First-principles data

We ran rev-vdW-DF2 on the bond-breaking step CH$_3$CH$_2$OH* → CH$_3$CHOH* + hydrogen adatom on ruthenium (0001) with a preadsorbed CH$_2$CHCH$_2$ density of 2.9 nm⁻² (A = 1.02 nm²) (remark: this method missed its lab check on clean surfaces' barriers) and found that its activation barrier from the adsorbed reactant is 0.85 eV and its reverse activation barrier from the separately adsorbed products is 1.06 eV. When the bond-breaking step MoOCl$_4$* → MoOCl$_3$* + Cl* on aluminum-precovered molybdenum (110), 14.3 Al nm⁻² (A = 1.12 nm²) is calculated with r²SCAN+rVV10//rev-vdW-DF2 (remark: the same calculation in rev-vdW-DF2 missed its lab check on clean surfaces' barriers; it may split as it lands), the activation barrier from the adsorbed reactant is 0.40 eV. When the reaction AlH3(N(CH3)3)* → AlH2(N(CH3)3)* + H* on Ir(111) precovered with 1.9 hfac per nm² (1.61 nm² cell, hfac: hexafluoroacetylacetonate) is calculated with r²SCAN+rVV10//rev-vdW-DF2 (remark: the same calculation in rev-vdW-DF2 missed its lab check on clean surfaces' barriers; it may split as it lands), the activation barrier from the adsorbed reactant is 0.19 eV. We ran optB88-vdW//rev-vdW-DF2 on the reaction Co(tmeda)Cl2* → Co(CH3N(CH2)CH2CH2N(CH3)CH3)Cl2* + H* on Co/Si-terminated CoSi2(110) (tmeda: tetramethylethylenediamine) (remark: the same calculation in rev-vdW-DF2 missed its lab check) and found that its activation barrier from the adsorbed reactant is 1.31 eV and its energy of the transition state relative to the gas-phase reactant is -1.12 eV.